a-In–Ga–Zn–O with cation ratio In:Ga:Zn = 1:1:4, O atom (bonded to 2 Ga and 1 Zn; 2.81 Å from the defect) at an O vacancy (charge +2; the missing O was bonded to 1 In, 1 Ga and 2 Zn; nearest metals Zn at 2.6 Å, In at 2.6 Å, Ga at 2.7 Å, Zn at 2.8 Å and Ga at 3.2 Å) | r2SCAN (remark: not checked against measurements; a learned potential made the glass; without the cell's charged background, about 0.2 eV higher per unit of positive charge; with the core hole its sign may differ) | initial-state O 1s core-level binding energy shift relative to the O average in the defect-free film: -0.08 eV | change in the atom's initial-state O 1s binding energy on introducing the defect: 0.10 eV
bulk crystalline PdCl2 in Pnnm, etch reaction PdCl2(s) + CH3CN(g) → PdCl2(CH3CN)(g) | r2SCAN+rVV10 | energy of the overall reaction per atom removed: 1.60 eV
Sb substituting for Si at the coincidence interface of tetragonal MoSi2(110) with Ta-terminated WC-type TaN(0001), solute at the most open of the Si sites, 0.71 nm² of interface per solute, matching 4:9 surface unit cells, rotated 0.1°, TaN at 2.8% and 2.5% strain | r2SCAN (remark: not checked against measurements; an idealized interface, with no sites tried inside the TaN) | E_seg vs. substitutional solute in bulk MoSi2 (E_seg < 0: segregation favored): -0.22 eV
H_ad–Re_W complex, free-standing 2H-phase WSe2 single layer | dielectric-dependent range-separated hybrid r2SCAN (remark: the same atoms are lower as another defect; a charge is only barely stable; such values missed their lab check) | (2+/+) level relative to the valence band maximum: 0.12 eV | (2+/+) level's depth below the conduction band minimum: 2.46 eV | (+2/+1) charge transition level relative to the vacuum level: -5.65 eV
the reaction AlF2I* → AlFI* + F* on Al-terminated Ni2Al3(10-11) | optB88-vdW//rev-vdW-DF2 (remark: this method puts whole depositions too far uphill) | reaction energy with each species adsorbed separately: 0.32 eV
bare β-Si3N4(0001), N atom (bonded to 2 C and Ta; one of 3 alike) of intact adsorbed Ta(NMe2)5, coverage 0.67 per nm² | r2SCAN on r2SCAN+rVV10 geometries (remark: the surface is metastable, as it has a lower form; at best metastable, as a reacted form is lower) | ground-state QTAIM charge of N: -1.27 e | final-state partial charge on N from Bader analysis, including the charge of the core hole: -1.20 e | gain in QTAIM electron population of the adsorbate due to the core hole (exaggerates the charge transfer): 0.23 | range of initial-state N 1s core-level shifts among like atoms (max − min): 0.07 eV
Al2SbAs in P-4m2, point defect I_Sb, ordered phase of the alloy | HSE06 (remark: spin-orbit coupling matters here, and is left out) | (2+/0) level relative to the valence band maximum: 1.14 eV | (2+/0) level's depth below the conduction band minimum: 0.20 eV
a-Ga-Zn-O (cation ratio Ga:Zn = 1:1), Zn atom (bonded to 4 O; 3.15 Å from the defect) at interstitial H (charge -1; as a hydroxyl; nearest metals Ga at 2.5 Å, Zn at 2.6 Å, Zn at 2.8 Å, Zn at 2.8 Å and Ga at 3.1 Å) | r2SCAN (remark: such values missed their lab check; a learned potential made the glass; metals trap two of the electrons; includes a lasting rearrangement of the glass) | zinc-67 quadrupolar coupling C_Q: 29.2 MHz | electric-field-gradient (EFG) asymmetry η: 0.66
HZO (HfZrO4) in Cmmm, point defect Rh_Zr | HSE06 (remark: this charge state isn't settled) | shortest Rh–O separation, defect charge +3: 1.89 angstrom | off-center distance of the Rh dopant, charge state +3: 0.10 angstrom
baddeleyite (zirconia), (Si_Zr + Nb_Zr) complex, q = 0, S = 1/2, approximately C1 symmetry | DD-PBE0 on HSE06 geometries | combined contribution of all niobium atoms to the net spin magnetisation: 0.74 electrons | combined contribution of all oxygen atoms to the net spin magnetisation: 0.20 electrons | combined contribution of all silicon atoms to the net spin magnetisation: 0.00 electrons | combined contribution of all zirconium atoms to the net spin magnetisation: 0.07 electrons
gaseous Ta(NEtMe)3, name: tris(ethylmethylamido)tantalum | binary-encounter-Bethe (BEB) theory on G0W0 levels//ωB97X-D3(BJ) (remark: not checked against measurements) | σ_max (total electron-impact ionization): 43.0 Å² | electron energy at the ionization cross section maximum: 68 eV
Al(CH3)2Cl* → Al(CH3)Cl* + CH3* on the (110) face of NiAl, Al/Ni-terminated, with 8.5 CO nm⁻² preadsorbed, lateral cell area: 0.94 nm² | optB88-vdW//rev-vdW-DF2 (remark: the same calculation in rev-vdW-DF2 missed its lab check on clean surfaces' barriers; the barrier may be too high, as the path starts above the reactants' lowest state; any barrier to entering the layer is left out) | apparent activation barrier, referenced to the gas-phase reactant: -0.04 eV
pristine Mo(110), surface Mo atom (bonded to 10 Mo, and to N of the adsorbate; 0.1 Å above the adsorbate-free surface's top heavy atom) beside intact adsorbed HNEt2, adsorbed at a surface density of 0.89 × 10¹⁴ per cm² | r2SCAN ΔSCF on r2SCAN+rVV10 geometries (remark: its lab check passed, but had no case like this) | Mo 3d5/2 binding energy (referenced to the Fermi level, calibrated to one measured line): 227.83 eV | Mo 3d5/2 CLS relative to the substrate component: -0.06 eV | initial-state contribution to the substrate-referenced molybdenum 3d5/2 binding-energy shift: 0.09 eV | Mo 3d5/2 XPS shift due to final-state effects, measured from the substrate's own peak: -0.15 eV
(CH3)3CNH2* → CH3C(CH2)(CH3)NH2* + H* on Ru(0001) with 1.9 chd per nm², 1.59 nm² cell, chd: 1,3-cyclohexadiene | r2SCAN+rVV10//rev-vdW-DF2 (remark: the same calculation in rev-vdW-DF2 missed its lab check on clean surfaces' barriers) | activation energy from the adsorbed reactant: 0.67 eV
polar orthorhombic (Pca21) Hf0.5Zr0.5O2 with Sr on 6.25% of the cation sites and compensating vacancies on 3.12% of the O sites, clamped to the polar phase's (001) plane at +2% biaxial strain, in its own lowest orientation, one quasi-random Hf15Zr15Sr2O62 cell | r2SCAN+rVV10 | mean q_B(Sr): 1.60 e | mean q_B(Hf): 2.72 e | mean q_B(Zr): 2.68 e | mean q_B(O): -1.36 e
alpha-quartz SiO2 in P3221, Hg on Si's site, charge -1, spin 1/2, about C2 symmetry, nucleus: O with 2 Si at 1.62 to 1.63 Å, 4.41 Å from the atom with the most spin, mean of 2 alike | r2SCAN on HSE06 geometries (remark: in a test radical the isotropic part was over 25% off the all-electron value) | isotropic hyperfine parameter a for ¹⁷O: -1.42 MHz | anisotropic part b of the ¹⁷O hyperfine interaction (A∥ = a_iso + 2b): -2.82 MHz
a-In-Ga-O (cation ratio In:Ga = 1:2), O atom (bonded to 3 Ga; 3.66 Å from the defect) (the higher in coupling of 2 such) at interstitial H (charge -1; as a hydroxyl; nearest metals Ga at 2.4 Å, Ga at 2.4 Å, Ga at 2.5 Å, Ga at 2.7 Å and In at 2.9 Å) | HSE06 on r2SCAN geometries (remark: such values missed their lab check; a learned potential made the glass; metals trap two of the electrons, and in HSE06 such forms are almost never as stable as charge +1; includes a lasting rearrangement of the glass) | ¹⁷O quadrupolar coupling constant C_Q: 5.92 MHz
amorphous In-Zn oxide (In:Zn = 2:1), O atom (neighbours Zn at 1.98 Å (which has 4 O), In at 2.16 Å (6 O), In at 2.19 Å (6 O), In at 2.30 Å (6 O)), defect-free, quenched sample 6 | r2SCAN (remark: not checked against measurements; a learned potential made the glass) | initial-state O 1s core-level binding energy shift relative to the O average in the defect-free film: -0.01 eV
rhombohedral bismuth telluride in R-3m, point defect Er_Bi, μ_i = μ_i(pure element) for every species | rev-vdW-DF2 with HSE06 band edges (remark: the guest's 4f shell is frozen; not checked against measurements) | formation energy (E_F = E_g/2): -2.60 eV | equilibrium charge state for a mid-gap Fermi level: 0.00 e
MgZnSe2 in P-4m2, point defect Fe_Zn, ordered phase of the alloy | r2SCAN+rVV10 | shortest Fe–Se separation, defect charge +1: 2.42 angstrom | off-center distance of the Fe dopant, charge state +1: 0.00 angstrom | shortest Fe–Se separation, defect charge 0: 2.47 angstrom | off-center distance of the Fe dopant, charge state 0: 0.01 angstrom
diamond cubic Si in Fd-3m, S on Si's site next to Sn on Si's site, charge +1, spin 1/2, about C3v symmetry, nucleus: Sn with 3 Si at 2.53 Å and 1 S at 2.65 Å, part of the defect, 4.03 Å from the atom with the most spin | HSE06 (remark: probably depends on the cell's size; the isotropic part lacks core polarization) | isotropic component of the tin-119 hyperfine tensor: -13.8 MHz | A_dip(¹¹⁹Sn) (A∥ = A_iso + 2A_dip): -54.1 MHz
the reaction SiH4* → SiH3* + H* on Si-terminated Mo3Si(110) precovered with 17.7 F per nm², 1.35 nm² cell | rev-vdW-DF2 (remark: this method missed its lab check on clean surfaces' barriers; the surface itself rearranges; the layer rearranges into a higher form than its reference, and a lower one may exist; the barrier may be too high, as the path starts above the reactants' lowest state) | E_a of the reverse step, with the products adsorbed apart as the reference: 0.58 eV
InGaZnO4 quenched into the amorphous state at 3 K ps⁻¹, O atom (bonded to 1 In, 1 Ga and 2 Zn; 3.63 Å from the defect) at an O vacancy holding one H (charge -1; as H on metal; the missing O was bonded to 1 In, 1 Ga and 1 Zn; nearest metals Zn at 1.7 Å, In at 2.0 Å, Ga at 2.6 Å, Ga at 3.4 Å and Ga at 3.6 Å) | LAK on r2SCAN geometries (remark: such values missed their lab check; a learned potential made the glass; metals trap two of the electrons, and in HSE06 such forms are almost never as stable as charge +1) | ¹⁷O quadrupolar coupling constant C_Q: 2.01 MHz
Ce-doped monoclinic Hf0.5Zr0.5O2 (P21/c) with 6.25% of cation sites substituted, epitaxially strained to the (001) plane of the polar phase at +3% biaxial strain, in its own lowest-energy orientation, single Hf15Zr15Ce2O64 SQS | HSE06 on r2SCAN+rVV10 geometries (remark: not checked against measurements) | highest occupied energy level vs. that of the ferroelectric Pca2_1 film, aligned on the anions: 0.02 eV | CBM position referenced to the CBM of the polar Pca21 film, using anion alignment: 0.27 eV
pristine Rh(111), ordered monolayer of the alcohol C4H10O (R-OH → RO* + ½ H2, R = butyl), 5.36 molecules/nm², 1 per cell | rev-vdW-DF2 (remark: this kind of calculation missed its lab check; such changes were mostly too negative) | work function difference (coated minus uncoated): -1.64 eV
amorphous Ga2O3, Ga atom (neighbours O at 1.86, 1.88, 1.95 and 2.17 Å; H at 1.67 Å; nearest metal Ga at 2.94 Å; 1.67 Å from the defect) at an O vacancy holding one H (charge -1; as H on metal; the missing O was bonded to 3 Ga; nearest metals Ga at 1.9 Å, Ga at 2.0 Å, Ga at 2.2 Å, Ga at 3.0 Å and Ga at 3.2 Å) | LAK on r2SCAN geometries (remark: such values missed their lab check; a learned potential made the glass; metals trap two of the electrons) | gallium-71 quadrupolar coupling C_Q: -14.8 MHz | electric-field-gradient (EFG) asymmetry η: 0.72
InN(000-1) surface with hydrogen adatoms, reaction AlCH3(g) + H* → AlH(CH3)* (insertion in a surface bond) at a surface N atom, three out of four top-layer atoms carry H, 1.30 nm² simulation cell | HSE06-D3(BJ)//r2SCAN+rVV10 (remark: not checked against measurements) | transition-state energy relative to the adsorbed state: 2.02 eV | TS energy vs. separated reactants: -0.68 eV | barrier for the reverse reaction: 2.14 eV
rutile germanium dioxide in P4_2/mnm, (V_O + Ga_Ge) complex, most stable geometry for each charge state | HSE06 (remark: not checked against measurements) | ΔE^f (q = +1, E_F = E_v, hydrostatic, ΔV/V_0 = -1.5%): 88 meV | ΔE^f (q = +1, E_F = E_v, hydrostatic, ΔV/V_0 = +1.5%): -98 meV | formation enthalpy change of the defect in charge state +1 with -2% equibiaxial strain in the (001) plane, Fermi energy at the valence-band edge: 79 meV | formation enthalpy change of the defect in charge state +1 with +2% equibiaxial strain in the (001) plane, Fermi energy at the valence-band edge: -170 meV | formation energy change ΔE_form at the VBM for defect charge +1 (uniaxial stress ∥ [100], -1% strain): 7 meV | formation energy change ΔE_form at the VBM for defect charge +1 (uniaxial stress ∥ [100], +1% strain): -26 meV
the aqueous half-reaction [NiF(H2O)5]²⁺ + e⁻ ⇌ [NiF(H2O)5]⁺ | ωB97M-V/C-PCM//B3LYP-D4 with no outer waters and a literature proton hydration energy (remark: the same calculation in ωB97M-V/SMD missed its lab check) | E°_red (vs. SHE): 3.58 V
rutile TiO2 in P42/mnm, Ru on Ti's site, charge +2, spin 1, about C2 symmetry, nucleus: Ti with 6 O at 1.89 to 2.13 Å, 3.66 Å from the atom with the most spin, mean of 2 alike | HSE06 (remark: hardly checked against measurements for such a metal) | isotropic hyperfine parameter a for ⁴⁷Ti: -1.24 MHz | dipolar hyperfine constant T for ⁴⁷Ti (A∥ = a_iso + 2T): -0.24 MHz
tungsten (W) in Im-3m, silver impurity atom on the (110) facet, (5 4 -1) vicinal slab, no reconstruction, steps ∥ [1-11], terraces 11.6 Å across, 1 Ag/8.2 Å of step, Ag-for-W substitution at the step edge | PBEsol | vertical distance above the unrelaxed step edge: 0.09 angstrom | in-plane offset Δx from the unrelaxed step edge in the step-down direction: 0.02 angstrom | nearest Ag–W separation: 2.78 angstrom
GaN(10-10) terminated by one OH per top Ga and one H per top N, loaded with 4.1 HF/nm², A = 0.99 nm² per surface cell | r2SCAN+rVV10 (remark: a rebuilt layer, which a real surface needn't reach; from a provisional projection) | initial-state average ICOHP of the back bonds to N left unbroken, for surface Ga that gains 2 added F neighbors: -5.52 eV | ICOHP_avg,after of retained Ga–N back bonds for surface Ga coordinated by 2 added F: -5.08 eV